DFT results

crystal & symmetry & system & functional & result \\
\hline
orthorhombic Ge4S3Se & Pmm2 & - & r2SCAN+rVV10 & computed Eg (direct) 1.006 eV \\
Sr3Pd3Ga2Sn & Ima2 & - & DFT-r2SCAN & crystallographic density Dx 6.742 g/cm3; average nearest-neighbor distance 2.898 angstrom; lattice parameter a 8.736 angstrom; b-axis length 12.87 angstrom; lattice constant c 7.363 angstrom \\
Fe3Al2Si & P-3m1 & -1% biaxial strain in the (0001) plane & DFT-r2SCAN & computed band gap Eg 0.00 eV \\
monoclinic MnFeCo3PtNi2 & P2/m & - & PET-OMat-S (machine-learned potential) & average volume per atom 11.8 Å^3/atom \\